Crystal & Case & Theory & Remark & E$_{vac}$ − E$_{VBM}$ [eV] \\
\hline
InSbTe$_{3}$ & nanosheet, both in-plane lattice constants changed by +1.5% & DFT-PBEsol & doubtful & 4.97 \\
GaAlTe2 & sheet, -1.6% biaxial strain in its plane & DFT-PBEsol & doubtful & 5.33 \\
InSbSeTe$_{2}$ & nanosheet, fixed BiSbSeTe$_{2}$ cell & hybrid DFT (HSE06) & doubtful & 5.91 \\
GeP & sheet, +0.5% biaxial strain in its plane & DFT-PBEsol & - & 5.67 \\
Ge$_{2}$SbScSe$_{5}$ & nanosheet, both in-plane lattice constants changed by +1% & hybrid DFT (HSE06) & doubtful & 5.09 \\
GeBi$_{2}$Te$_{4}$ & nanosheet & vdW-DF-C09 & - & 5.24 \\
ordered W$_{0.5}$Mo$_{0.5}$Se$_{2}$ & nanosheet & HSE06@PBE & - & 5.36 \\
MnTiCl$_{6}$ & nanosheet, both in-plane lattice constants changed by -2.4% & DFT-PBEsol & - & 6.08 \\
PbSnCl$_{4}$ & nanosheet & HSE06@PBE & doubtful: the step to a band edge, which was taken from another method's bands, may not hold here & 7.45 \\
GaTe & nanosheet & HSE06@PBE & - & 5.67 \\
ordered GeS$_{0.5}$Se$_{0.5}$ & nanosheet, ΔL/L$_{0}$ = +2% along the in-plane direction orthogonal to a shortest lattice vector, other dimensions clamped & DFT-PBEsol & - & 4.54 \\
ordered AlSe$_{0.5}$S$_{0.5}$ & nanosheet & HSE06@PBE & doubtful & 6.59 \\
CrOBr & nanosheet & HSEsol & - & 7.00 \\
SnSe & sheet & r2SCAN+rVV10 & - & 4.22 \\
ZnO & nanosheet & PBEsol+D3 & - & 4.18 \\
PtSe$_{2}$ & nanosheet, both in-plane lattice constants changed by +2.4% & revPBE & - & 5.73 \\
lithium aluminum bromide (LiAlBr4) & freestanding sheet & DFT-PBE & - & 6.82 \\
As$_{2}$O$_{2}$ClBr & nanosheet & DFT-PBEsol & - & 7.02 \\
ZrNCl & sheet & DFT-PBEsol & - & 6.45 \\
ordered Sn$_{0.5}$Ge$_{0.5}$Se$_{2}$ & nanosheet & WC & - & 5.90 \\
CuAlTe2 & sheet, +6% uniaxial strain in its plane, at right angles to a shortest lattice vector, other dimensions held & DFT-PBEsol & - & 4.50 \\
GeSb2Te4 & sheet & DFT (LDA) & doubtful & 4.77 \\
InBCO & sheet & hybrid DFT (HSE06) & doubtful & 8.19 \\
GeSSe & nanosheet & MS2 & doubtful & 6.26 \\